First-principles data

With r²SCAN, we obtain for germanium in silicon (001) strained by −4% and exposed to tellurium at Δμ = −0.42 eV an excess surface free energy per unit area of 0.696 J/m², a critical Δμ for surface clearing of -1.07 eV, a distance in Δμ to the closest phase boundary of 0.65 eV and an energy change on segregation of -0.0213 eV.
With PET-MAD, by classical dynamics, we obtain for ordered Ba₀.₅Sr₀.₅H₂ (Pmc2₁, No. 26) (element: H, temperature: 600, vacancies: 2) (remark: the mean slope of a curved Arrhenius plot) an activation energy for H diffusion with 2% H vacancies from MD with a universal potential of 0.44 eV.
Calculations on Eu₂TeF₂ (I4/mmm, No. 139) with r²SCAN (remark: the magnetic order is undecided) yield a net magnetization of 2.80 μB per atom.
With r2SCAN, we obtain for 4H-SiC with aluminum doping of 10^17.9 cm⁻³ for a growth temperature of 2200 °C and an anion share of 1 a log₁₀ of the free-hole density nh in cm⁻³ of 17.38, a log₁₀ of the charge carried by compensating defects in e per cm³ of 13.74, a solid solubility as log10(atoms/cm³) of 20.65 and a supersaturation expressed as a chemical potential difference of -2.04 eV.